Computed values

Task: estimate the r2SCAN meta-GGA result for Cs1 I6 In2 Rb1 [Cm] (remark: without LO-TO splitting).
Answer: highest optical phonon frequency at Γ 201 cm-1